Computed values

## beta-trisilicon tetranitride, N vacancy neighboring C replacing Si, charge -2, spin 1/2, on the N site with 3 Si at a mean 1.74 Å, about C1 symmetry, nucleus: N with 1 C at 1.45 Å and 2 Si at 1.72 to 1.75 Å, 1.45 Å from the atom with the most spin
PBEsol on HSE06 geometries results
¹⁴N Fermi contact hyperfine constant: 1.28 MHz
dipolar hyperfine coupling T of ¹⁴N (A∥ = A_iso + 2T): 1.49 MHz
e²Qq/h (¹⁴N): -3.18 MHz
spin density integrated over the atom's Voronoi cell: 0.041 electrons